Computed values

* hexagonal AuLaSi (space group P6_3/mmc), neutral Si vacancy (V_Si), cell size N_atoms = 24: r²SCAN+SOC electronic density of states near the Fermi level (within about 0.4 eV) 0.544 states/eV per atom
* (10-10)-oriented hexagonal AuCuO2 surface (space group P6_3/mmc), thickness t = 12.9 Å: HSE06 calculated E_gap 0.00 eV
* Nd2Fe2O3Se2 (space group I4/mmm): PBEsol+U electronic density of states near the Fermi level (within about 0.2 eV) 1.045 states/eV per atom, spin polarization near E_F 60.48 %, maximum local spin moment 3.784 μB
* cubic CaZrF6 (space group Fm-3m), (001) surface, 4.3 Å film: N12 (remark: doubtful: it includes the strain energy of another functional's geometry) surface energy 0.35 J m⁻²
* orthorhombic Al3CoIrNi (space group Amm2), neutral Co vacancy (V_Co), pure-element reservoirs, 24-atom supercell: HSE06 (remark: doubtful: it includes the strain energy of another functional's geometry) formation energy E_f 1.43 eV
* monoclinic Bi2Sb2Se3Te3 (space group C2/m), neutral Te-on-Bi antisite (Te_Bi), pure-element reservoirs, 30-atom supercell: MACE-MPA-0+D3(BJ) (machine-learned potential) formation energy E_f 1.30 eV
* two-layer pseudowollastonite (CaO3Si) (space group C2/c), Mg substituting for Ca (Mg_Ca) (site 2 of 2), substitution level 1/6: GGA-PBEsol energy of substitution 1.82 eV
* Ga2Al3P5 (space group C2), (100) surface, 4.3 Å film: PET-OMAD-S+D3(BJ) (machine-learned potential) surface energy 1.47 J m⁻²
* 2H-SnS2 (space group P-3m1), neutral Sn interstitial, 27-atom cell: r²SCAN+D3(BJ) maximum host-atom displacement 0.440 Å
* FeCo3Ge (space group Cmcm): r²SCAN calculated E_gap 0.00 eV
* monoclinic Al2As3Ga3N2 (space group Cm), Hg substituting for Al (Hg_Al) (next to 2 N), substitution level 1/8: PET-OMAD-S+D3(BJ) (machine-learned potential) energy of substitution 2.23 eV
* (10-10)-oriented hexagonal Sc2Se surface (space group P6_3/mmc), thickness t = 9.2 Å: LDA electronic density of states near the Fermi level (within about 0.2 eV) 1.134 states/eV per atom
* TiSi2 (space group P3212), Ca substituting for Ti, 1 in 9: GGA-PBEsol energy of substitution 3.37 eV
* (100)-oriented tetragonal AlPt8 surface (space group I4/mmm), thickness t = 8.3 Å: HSE06 (remark: doubtful: it includes the strain energy of another functional's geometry) surface energy 2.21 J m⁻²
* orthorhombic Al4Ca2CuPd (space group Amm2): vdW-DF2 electronic density of states near the Fermi level (within about 0.2 eV) 0.421 states/eV per atom
* triclinic B2CS3Zr6 (space group P-1), neutral S vacancy (V_S) (site 1 of 2), cell size N_atoms = 36: r²SCAN+SOC electronic density of states near the Fermi level (within about 0.4 eV) 0.312 states/eV per atom
* FeCo4Ni3B4 (space group Amm2), Mn substituting for Co (next to 4 B, 2 Co and 9 Ni), 1 in 12: r²SCAN+rVV10 electronic density of states near the Fermi level (within about 0.4 eV) 0.580 states/eV per atom, spin polarization near E_F -50.31 %, total spin moment per cell 27.71 μB, maximum local spin moment 3.197 μB
* (100)-oriented orthorhombic BaSeTe surface (space group Imm2), thickness t = 8.7 Å: r²SCAN surface energy 0.48 J m⁻²
* Ru5Rh3Pt2 (space group P3m1): HSE06 electronic density of states near the Fermi level (within about 0.4 eV) 0.860 states/eV per atom
* rhombohedral BaI6K2Sn (space group R3), Ca substituting for K (Ca_K) (site 1 of 2), substitution level 1/6: r²SCAN total spin moment per cell 1.001 μB, maximum local spin moment 0.373 μB
* (100)-oriented tetragonal Al2LaSc2 surface (space group P4/mbm), thickness t = 12.8 Å: r²SCAN electronic density of states near the Fermi level (within about 0.2 eV) 1.017 states/eV per atom
* orthorhombic AlSr (space group Cmcm), neutral Al vacancy (V_Al) (4-fold site), supercell size: 32 atoms, chemical potential limit: Al-rich: HSE06 (remark: doubtful: it includes the strain energy of another functional's geometry) formation energy E_f 1.09 eV
* (11-20)-oriented rhombohedral InNTi2 surface (space group R-3m), thickness t = 7.7 Å: r²SCAN work function φ 3.68 eV
* Ga5NP4 (space group Imm2), (100) surface, 5.6 Å film: r²SCAN conduction band minimum below the vacuum level 4.69 eV